First-principles data

| crystal | symmetry | method | mean nearest-neighbour (NN) separation for sulfur [angstrom] |
|---|---|---|---|
| Ba2SiS4 | P21/m | r2SCAN | 2.126 |
| Ba2Cu2HfS5 | C2/m | r2SCAN | 2.314 |